B-Nb₂O₅, B_O defect, 8f site, 2-fold Nb coordination, ⟨d⟩ = 1.94 Å by DD-RSH-CAM (remark: a lower state may be missing; an unsure finite-size correction) → zero-phonon transition energy for hole capture by the q = +4 defect 3.71 eV, relaxation energy E_rel (hole capture, initial charge +4) 1.09 eV, avg. phonon energy (h⁺ capture at q = +4) 96 meV, lower bound on the Huang–Rhys factor S for hole capture in charge state +4 11.4, classical activation energy for non-radiative capture of a hole by the defect with charge +4 1.58 eV, free-to-bound emission peak (radiative hole capture, initial q = +4) 2.62 eV
yttrium aluminum garnet (Al₅O₁₂Y₃), K_Y defect by DD-RSH-CAM → 0–0 transition energy for electron capture starting from charge state -1 5.23 eV, Franck–Condon relaxation energy on electron trapping by the -1 charge state 1.51 eV, average phonon energy for electron capture in charge state -1 67 meV, Huang–Rhys factor (lower bound) for electron capture in the -1 charge state 22.5, classical barrier height Eb for radiationless electron capture at defect charge -1 2.30 eV, free-to-bound emission peak (radiative electron capture, initial q = -1) 3.72 eV
ordered Mg₀.₅Zn₀.₅Se (No. 115), Sb_Mg defect, ordered phase of the alloy by DD-RSH-CAM → zero-phonon transition energy for hole capture by the q = 0 defect 2.50 eV, relaxation energy E_rel (hole capture, initial charge 0) 0.77 eV, avg. phonon energy (h⁺ capture at q = 0) 16 meV, lower bound on the Huang–Rhys factor S for hole capture in charge state 0 47.3, classical activation energy for non-radiative capture of a hole by the defect with charge 0 0.97 eV, free-to-bound emission peak (radiative hole capture, initial q = 0) 1.73 eV
rhombohedral AlLaO₃ (No. 167), Fe_Al defect by DD-RSH-CAM (remark: this method missed its lab check on levels) → zero-phonon transition energy for hole capture by the q = -1 defect 4.81 eV, relaxation energy E_rel (hole capture, initial charge -1) 1.13 eV, avg. phonon energy (h⁺ capture at q = -1) 81 meV, lower bound on the Huang–Rhys factor S for hole capture in charge state -1 14.1, classical activation energy for non-radiative capture of a hole by the defect with charge -1 2.99 eV, free-to-bound emission peak (radiative hole capture, initial q = -1) 3.68 eV